Computed values

| formula | space group | system | functional | remark | result |
|---|---|---|---|---|---|
| NbTi₃CN₃ | No. 160 | - | revPBE | doubtful: it includes the strain energy of another functional's geometry | ΔHf -1.44 eV per atom |
| NaKTe(001) surface | No. 62 | 9.2 Å film | LDA | doubtful: it includes the strain energy of another functional's geometry | surface energy per unit area 0.34 J/m^2 |
| Ca₂Cs₂BrCl₅ | No. 139 | - | PBE | - | average volume per atom 33.6 Å³ per atom |
| InGe₂NbO₈ | No. 119 | - | PBEsol | - | average volume per atom 11.4 Å³ per atom |
| ZrHfC₂(110) surface | No. 123 | 4.6 Å film | PBEsol | doubtful | near-Fermi-level density of states (DOS, window half-width ≈ 0.2 eV) 0.079 states/eV per atom |
| NbSi₃C₄ | No. 156 | neutral interstitial lithium, 32-atom cell, from the pure elements | LDA | doubtful: it includes the strain energy of another functional's geometry | ΔEf 0.46 eV |
| lithium bisulfide (LiHS) | No. 26 | - | PBE0@PBE | - | theoretical widest DOS gap near the Fermi level EF 5.412 eV; theoretical ε(lowest unoccupied) − ε(highest occupied) 5.412 eV |
| Sc2PCl3 | P4/mmm | - | PBE | - | bulk modulus K 62 GPa |